Simulation summary

Compound & Space group & Method & Computed band gap with spin-orbit coupling [eV] \\
\hline
Pd3Ag6Au2 & P-1 & r2SCAN meta-GGA & 0.00 \\
Mo2TeSeS2 & P3m1 & HSE06 hybrid DFT & 0.00 \\
CaOs$_4$Si$_2$ & Cmmm & r2SCAN meta-GGA & 0.00 \\
Fr$_2$Pd$_2$AuAs$_2$ & C2/m & r2SCAN+rVV10 & 0.00 \\
Au$_4$Si & C222$_1$ & HSE06 hybrid DFT & 0.00 \\
Tl$_2$CuAuSe$_4$ & I$\bar{4}$ & HSE06 hybrid DFT & 0.00 \\
TaNbCTe$_2$ & P3m1 & r2SCAN+rVV10 & 0.00 \\
Cs3CeTh2Se6 & C2/m & r2SCAN+rVV10 & 0.00 \\
YbNi$_4$Tl & F$\bar{4}$3m & r2SCAN meta-GGA & 0.00 \\
Ta4Nb3Ru & P4/mmm & r2SCAN meta-GGA & 0.00 \\
Mg2NiRuSb2 & Ibam & r2SCAN meta-GGA & 0.00 \\
Hf$_2$CuAs$_4$ & P$\bar{4}$m2 & r2SCAN meta-GGA & 0.00 \\
HfNiCuAl & P$\bar{3}$m1 & r2SCAN meta-GGA & 0.00 \\
K2U2PuTe6 & C2/m & r2SCAN+rVV10 & 0.00 \\
Sc$_2$Co$_2$Sn$_2$C & C2/m & r2SCAN meta-GGA & 0.00 \\
Mg$_{12}$AuIn$_3$ & P4/mmm & r2SCAN meta-GGA & 0.00 \\